Computed values

r²SCAN run on Ca3CuN2O (P4/mmm), (110) face, 9.8 Å thick finished: γ_surf = 0.74 J m-2
rev-vdW-DF2 run on Sn2SeS (Pm) finished: atomic volume = 25.7 A^3/atom
HSE06 run on LaScZn2 (P4/mmm), substitutional Y impurity at the La site, substitution level 1/8 finished: average DOS within approximately ±0.4 eV of the Fermi level = 0.711 states/eV per atom
r²SCAN run on SrMg2Pt (R3m), substitutional Ir impurity at the Pt site, substitution level 1/8 finished: unit-cell parameter a = 4.625 angstrom, c-axis lattice parameter = 17.01 angstrom, average distance from the dopant site to its 7 nearest neighbors = 2.779 angstrom, change in average atomic volume = -0.430 %
HSE06 run on TaNbSi (Fmmm), Mo substituting for Ta, 1 in 12 finished: substitutional energy = 0.59 eV
HSE06 run on SrScSb (P4/nmm), (100) face, 9.0 Å thick (remark: doubtful: it includes the strain energy of another functional's geometry) finished: γ_surf = 0.78 J m-2
r²SCAN run on Rb2ScAgF6 (R-3), substitutional Cd impurity at the Sc site, substitution level 1/4 finished: net spin magnetisation per cell = 1 μB, maximum local spin moment = 0.220 μB
AM05 run on BaAuIn2Ge (I4mm), neutral In antisite on the Au site, calculated in a cell of 25 atoms finished: average DOS within approximately ±0.4 eV of the Fermi level = 0.337 states/eV per atom
GFN1-xTB (tight binding) run on TiPt2S2Se4 (P-3m1) (remark: doubtful: it relaxed to a cell whose proportions differ from the given one's by over 8%) finished: average DOS within approximately ±0.4 eV of the Fermi level = 1.021 states/eV per atom
r²SCAN run on PtNi3Si4 (P2_1/m), (010) face, 8.5 Å thick finished: average DOS within approximately ±0.2 eV of the Fermi level = 0.304 states/eV per atom
HSE06 run on ScInCrWO8 (P3m1) finished: absorption edge at α = 10 μm⁻¹ = 3.448 eV, reflectance (589 nm) = 11.10 %, optical constant n at 589 nm = 1.999, imaginary refractive index (589 nm) = 0.000, optical constant n at 193 nm = 2.366, imaginary refractive index (193 nm) = 1.145
BLYP run on Ti3Pt (Pm-3n) finished: average DOS within approximately ±0.4 eV of the Fermi level = 1.294 states/eV per atom